DFT results

Q: What does r2SCAN meta-GGA give for RuSbS in P21/c (at 600 K)?
A: The κL along a is 11 W m-1 K-1, the phonon thermal conductivity along b is 9.3 W m-1 K-1 and the lattice thermal conductivity along the c axis is 10 W m-1 K-1.

Task: estimate the r2SCAN meta-GGA result for reidite (zirconium orthosilicate) in I4_1/a, No. 88 (temperature: 600 K).
Answer: κL along a 8.9 W m-1 K-1, phonon thermal conductivity along b 8.9 W m-1 K-1 and lattice thermal conductivity along the c axis 6.0 W m-1 K-1